MACE-MPA-0 (machine-learned potential) run on BiLaO2S (P2_1/m, No. 11) finished: K0 = 56 GPa
WC run on CaIr4Y (F-43m, No. 216) finished: average volume per atom = 17.6 A^3/atom
OFR2 run on ordered Cd0.5Hg0.25Zn0.25Se0.5S0.5 (Pmm2, No. 25) finished: E_form = -0.59 eV atom⁻¹
HSE06 hybrid DFT run on Na2YAgBr6 (R3) finished: E_form = -1.68 eV atom⁻¹
DFT (PBEsol) run on CuAgCoBr4 (I-4), +1.5% uniaxial strain along [110] finished: wavenumber of the lowest-lying optical phonon at the Brillouin zone centre (negative if imaginary) = 35.40 cm⁻¹
r2SCAN meta-GGA run on AsNSr6 (C2/m, No. 12) (remark: without LO-TO splitting) finished: highest phonon wavenumber at q = 0 (without LO–TO splitting) = 268 cm⁻¹
HSE06 hybrid DFT run on ordered Mo2Si0.25Ge0.75 (P422, No. 89) finished: E_form = -0.02 eV atom⁻¹
WC run on LaSeSiY (R3m, No. 160) (remark: doubtful: it includes the strain energy of another functional's geometry) finished: E_form = -1.33 eV atom⁻¹
DFT-LDA run on Sb2Se6Sn3 (P-31m, No. 162) finished: calculated Eg = 0.00 eV
WC run on InZr2Ti (P4/mmm) finished: mean density of states in a window of roughly ±0.2 eV centred on EF = 0.972 states/eV per atom, mean Fermi speed = 2.897 10⁵ m/s
r2SCAN meta-GGA run on ZnHgSe2 (Cm), +2% uniaxial strain along [001] finished: longest center-to-vertex distance in the Se coordination polyhedron = 2.681 Å, mean lateral strain ε_lat = -0.672 %
DFT (PBEsol) run on CsRb3H4Se4 (P1) finished: mean bond length at the Rb site for 10-fold coordination = 3.458 Å
DFT (PBEsol) run on Co2Fe3 (C2/m, No. 12) finished: isotropic aggregate VP = 6.421 km/s, S-wave velocity of the polycrystalline material = 3.476 km/s, Debye temperature from elastic wave velocities = 519.5 K
DFT (PBEsol) run on InSn (P4/mmm, No. 123) finished: mean density of states in a window of roughly ±0.2 eV centred on EF = 0.501 states/eV per atom, mean Fermi speed = 11.55 10⁵ m/s
DFT (PBEsol) run on ordered Mo0.5W1.5IrNi (Fmm2, No. 42) finished: K0 = 317 GPa
DFT (PBEsol) run on ordered In0.2Ga0.8As0.8P0.2 (Imm2, No. 44) finished: K0 = 69 GPa